{"compound": "3C-silicon carbide", "space_group": "F-43m, No. 216", "system": "F_i, -1 charge state, 1 × 10²⁰ defects per cm³, at 300 K within the relaxation time approximation, excluding scattering by free carriers", "method": "HSE06 (partly with r2SCAN force constants) + T-matrix and Boltzmann transport", "remark": "the same calculation in r2SCAN missed its lab check on dopants that give free carriers; the defect's scattering is probably a little low; may not be converged in the phonon mesh", "phonon frequency (below which 50% of the heat is carried) [THz]": 3.8, "phonon mean free path (below which 50% of the heat is carried) [nm]": 870}
{"compound": "zinc-blende GaP", "space_group": "F-43m", "system": "B on Ga's site, neutral, 1e20 defects/cm³, 300 K, relaxation-time approximation", "method": "r2SCAN + T-matrix and Boltzmann transport", "remark": "this method missed its lab check", "phonon frequency (below which 50% of the heat is carried) [THz]": 1.8, "phonon mean free path (below which 50% of the heat is carried) [nm]": 650}